Calculated properties

Task: estimate the ωB97M-V//ωB97X-D3(BJ) result for the gas-phase dissociative electron attachment e⁻ + GeMe3(acac) → GeMe3⁻ + acac (acac: acetylacetonato) (remark: not checked against measurements).
Answer: minimum energy thermochemically required for the reaction at 0 K 2.14 eV

Q: What does PBE0-D3(BJ)//ωB97X-D3(BJ) give for the gas-phase dissociative ionization e⁻ + Mo(CO)(N2) → Mo(N2)⁺ + CO + 2 e⁻ (remark: not checked against measurements; a ground state's spin is unsure)?
A: The minimum energy thermochemically required for the reaction at 0 K is 7.91 eV.

Q: What does r²SCAN-D4//ωB97X-D3(BJ) give for dissociative electron capture by gaseous GaCl2(OCH2CF3) to give GaCl(OCH2CF3) + Cl⁻ (remark: not checked against measurements)?
A: The minimum energy thermochemically required for the reaction at 0 K is 0.60 eV.

Task: estimate the ωB97M-V//ωB97X-D3(BJ) result for the EI fragmentation AsN + e⁻ → N⁺ + As + 2e⁻ in the gas phase (parent molecule: arsenic mononitride).
Answer: minimum energy thermochemically required for the reaction at 0 K 19.18 eV

Task: estimate the ωB97M-V//ωB97X-D3(BJ) result for the gas-phase dissociative ionization e⁻ + SnEt2Cl → SnEt2⁺ + Cl + 2 e⁻ (remark: not checked against measurements).
Answer: minimum energy thermochemically required for the reaction at 0 K 10.47 eV

Task: estimate the PBE0-D3(BJ)//ωB97X-D3(BJ) result for the gas-phase dissociative ionization e⁻ + TiCl4(NMe3) → TiCl4 + NMe3⁺ + 2 e⁻ (remark: not checked against measurements).
Answer: minimum energy thermochemically required for the reaction at 0 K 8.26 eV

Q: What does CCSD(T)//ωB97X-D3(BJ) give for the gas-phase electron-impact dissociative ionization e + W(O)H → WH⁺ + O + 2e (remark: not checked against measurements; a large triples correction)?
A: The minimum energy thermochemically required for the reaction at 0 K is 15.16 eV.

Task: estimate the B2GP-PLYP-D3(BJ)//ωB97X-D3(BJ) result for the gas-phase ion-pair formation e⁻ + ZrH(NHMe)3 → Zr(NHMe)3⁺ + H⁻ + e⁻ (remark: not checked against measurements).
Answer: minimum energy thermochemically required for the reaction at 0 K 7.93 eV

Task: estimate the r²SCAN-D4//ωB97X-D3(BJ) result for the gas-phase ion-pair formation e⁻ + Mo(NtBu)2Cl2 → Mo(NtBu)2Cl⁺ + Cl⁻ + e⁻ (remark: not checked against measurements).
Answer: minimum energy thermochemically required for the reaction at 0 K 7.91 eV

Q: What does r²SCAN-D4//ωB97X-D3(BJ) give for electron-attachment-induced H2O loss from gas-phase ScCl3(OH2) giving ScCl3⁻ (remark: not checked against measurements)?
A: The minimum energy thermochemically required for the reaction at 0 K is -0.61 eV.

Q: What does PBE0-D3(BJ)//ωB97X-D3(BJ) give for the gas-phase dissociative ionization e⁻ + MoO2Cl2(NMe3) → MoO2Cl(NMe3)⁺ + Cl + 2 e⁻ (remark: not checked against measurements)?
A: The minimum energy thermochemically required for the reaction at 0 K is 10.27 eV.

Task: estimate the PBE0-D3(BJ)//ωB97X-D3(BJ) result for the gas-phase EI fragmentation pathway TiOCl2 + e⁻ → TiCl2 + O⁺ + 2e⁻ (remark: not checked against measurements).
Answer: minimum energy thermochemically required for the reaction at 0 K 20.14 eV

Task: estimate the ωB97M-V//ωB97X-D3(BJ) result for the gas-phase dissociative ionization e⁻ + WO(OMe)2 → WO(OMe) + OCH3⁺ (rearranged) + 2 e⁻ (remark: not checked against measurements).
Answer: minimum energy thermochemically required for the reaction at 0 K 12.09 eV

Task: estimate the r²SCAN-D4//ωB97X-D3(BJ) result for the electron-induced dipolar dissociation of gaseous TiH2F into F⁻ and rearranged TiH2⁺ (remark: not checked against measurements).
Answer: minimum energy thermochemically required for the reaction at 0 K 9.99 eV

Task: estimate the CCSD(T)//ωB97X-D3(BJ) result for the Cl⁻ + Ru(OH)⁺ ion-pair channel of gas-phase RuCl(OH) under electron impact (remark: not checked against measurements).
Answer: minimum energy thermochemically required for the reaction at 0 K 8.38 eV

Q: What does ωB97M-V//ωB97X-D3(BJ) give for the gas-phase dissociative electron attachment e⁻ + RuMeCl → RuMe⁻ + Cl (remark: not checked against measurements; a ground state's spin is unsure; spin-contaminated)?
A: The minimum energy thermochemically required for the reaction at 0 K is 2.96 eV.